crystal  space group  system  method  result
TiGe2 (titanium digermanide)  Immm, #71  (010) facet, 5.3 Å film  PBE  density of states within about 0.2 eV of the Fermi energy 0.725 states/eV per atom
TiSiN2O  Cc, #9  neutral V_N (next to 2 Si and 1 Ti), 30-atom cell, from the pure elements  PBEsol  formation energy 4.35 eV